Computed values

Crystal & Space group & Case & Theory & Result \\
\hline
Zn3GaO4 & I-42m & Co substituting for Ga, 1 in 4 & GGA-PBEsol & density of states within about 0.4 eV of the Fermi level 0.164 states/eV per atom; spin polarisation near the Fermi level -47.45 %; net spin moment of the cell 2.745 μB; largest spin moment on one atom 2.272 μB \\
RuNiSi & #156 & Pt$_{Ru}$ (next to 5 Ni, 3 Ru and 6 Si), 16.7% Pt substitution & optPBE-vdW & density of states within about 0.4 eV of the Fermi level 0.595 states/eV per atom \\
LiBa5Nb4O15 & R-3m & - & TM & density of states within about 0.4 eV of the Fermi level 0.150 states/eV per atom \\
ScTaCr$_4$ & #216 & Zr$_{Sc}$, substituted fraction x = 1/4 & r2SCAN+SOC & density of states within about 0.4 eV of the Fermi level 0.583 states/eV per atom \\
NbCuSe$_2$ & #186 & neutral Cu$_{i}$, supercell of 32 atoms & GGA-PBEsol & density of states within about 0.4 eV of the Fermi level 0.221 states/eV per atom \\
Y$_3$RhPd$_2$In$_2$Sn & #8 & neutral Sn$_{In}$, supercell of 27 atoms & GGA-PBEsol & density of states within about 0.4 eV of the Fermi level 0.614 states/eV per atom \\
L1₂-ordered Pt$_3$Ag & - & Sc$_{Ag}$, substituted fraction x = 1/8 & r2SCAN meta-GGA & density of states within about 0.4 eV of the Fermi level 0.786 states/eV per atom \\
AuSnSb2 & I-42d & neutral O interstitial, 32-atom cell & DFT-LDA & density of states within about 0.4 eV of the Fermi level 0.412 states/eV per atom \\